r²SCAN+rVV10 predicts that magnesium chloride diammoniate (Imma) has a mean Bader basin volume V_Bader of Mg of 5.3 Å³, a mean Bader basin volume V_Bader of N of 16.2 Å³, a mean Bader basin volume V_Bader of H of 3.6 Å³ and a mean Bader basin volume V_Bader of Cl of 30.8 Å³.
r²SCAN predicts that Rb6MgF8 (Fm-3m) has a mean Bader basin volume V_Bader of Rb of 25.5 Å³, a mean Bader basin volume V_Bader of Mg of 4.7 Å³ and a mean Bader basin volume V_Bader of F of 17.0 Å³.
r²SCAN gives Ti2V4C3S3 (C2/c) a mean Bader basin volume V_Bader of Ti of 8.3 Å³, a mean Bader basin volume V_Bader of V of 8.6 Å³, a mean Bader basin volume V_Bader of C of 11.9 Å³ and a mean Bader basin volume V_Bader of S of 18.0 Å³.
r²SCAN predicts that the Nb-W-Mo compound NbWMo (P3m1) has a mean Bader basin volume V_Bader of Nb of 14.4 Å³, a mean Bader basin volume V_Bader of W of 18.3 Å³ and a mean Bader basin volume V_Bader of Mo of 16.4 Å³.
r²SCAN gives body-centered cubic zirconium a mean Bader basin volume V_Bader of Zr of 22.9 Å³.
r²SCAN gives the scandium niobium carbide Sc3Nb2C4 (C2/m) a mean Bader basin volume V_Bader of Sc of 9.7 Å³, a mean Bader basin volume V_Bader of Nb of 16.4 Å³ and a mean Bader basin volume V_Bader of C of 15.1 Å³.
r²SCAN+rVV10 predicts that the francium europium manganese selenide FrEuMnSe3 (Cmcm) has a mean Bader basin volume V_Bader of Fr of 43.1 Å³, a mean Bader basin volume V_Bader of Eu of 19.0 Å³, a mean Bader basin volume V_Bader of Mn of 14.4 Å³ and a mean Bader basin volume V_Bader of Se of 39.2 Å³.
r²SCAN gives LiSrPdP2 (I-4m2) a mean Bader basin volume V_Bader of Li of 3.3 Å³, a mean Bader basin volume V_Bader of Sr of 17.4 Å³, a mean Bader basin volume V_Bader of Pd of 20.8 Å³ and a mean Bader basin volume V_Bader of P of 23.2 Å³.